Computed values

Crystal & Space group & Theory & Result \\
\hline
F$_4$MgSn & C2 & r²SCAN+rVV10 & minimum Mg–F interatomic distance 1.93 Å; minimum Sn–F interatomic distance 2.09 Å \\
MnPd$_8$Pt$_2$ & C2/m & DFT-r2SCAN & minimum Mn–Pd interatomic distance 2.73 Å; NN Pd–Pd separation 2.73 Å; NN Pt–Pt separation 2.75 Å \\
B$_4$Pt$_5$Sr$_2$ & C2/m & DFT-r2SCAN & NN B–B separation 1.67 Å; minimum Pt–B interatomic distance 2.16 Å; minimum Sr–B interatomic distance 3.10 Å \\
LaTe$_6$Y$_5$ & C2/m & r²SCAN+rVV10 & minimum Y–Te interatomic distance 3.02 Å; minimum La–Te interatomic distance 3.17 Å \\
CdCl$_2$F$_2$Tl$_2$ & I4/mmm & DFT-r2SCAN & minimum Cd–F interatomic distance 2.27 Å; minimum Cd–Cl interatomic distance 2.59 Å; minimum Tl–F interatomic distance 3.04 Å \\
LaCuAs & P63/mmc & DFT-r2SCAN & minimum Cu–As interatomic distance 2.40 Å; minimum La–Cu interatomic distance 3.23 Å \\
Pt$_2$Rh$_3$V$_4$ & C2/m & DFT-r2SCAN & NN V–V separation 2.59 Å; minimum V–Rh interatomic distance 2.61 Å; minimum V–Pt interatomic distance 2.63 Å \\
Ce$_3$Na$_4$S$_8$Tl & R-3m & DFT-r2SCAN & minimum Ce–S interatomic distance 2.82 Å; minimum Tl–S interatomic distance 2.89 Å; minimum Na–S interatomic distance 2.91 Å \\
AmBrI & Pnma & r²SCAN+rVV10 & minimum Am–Br interatomic distance 3.09 Å; minimum Am–I interatomic distance 3.44 Å \\
Ca3CuGe3 & C2/m & DFT-r2SCAN & minimum Cu–Ge interatomic distance 2.53 Å; NN Ge–Ge separation 2.55 Å; minimum Ca–Ge interatomic distance 3.02 Å \\
Au$_4$BiCa$_5$ & P4/mmm & DFT-r2SCAN & minimum Ca–Au interatomic distance 3.13 Å; minimum Ca–Bi interatomic distance 3.39 Å \\
In$_3$PtRh$_2$ & P-3m1 & DFT-r2SCAN & minimum Rh–In interatomic distance 2.75 Å; minimum Pt–In interatomic distance 2.80 Å \\